With PBEsol, we obtain for a neutral Zn-on-Rh antisite in Sc₂Rh₄ZnGa [#123] (32 atoms per supercell) a density of states within about 0.4 eV of the Fermi energy of 0.284 states/eV per atom.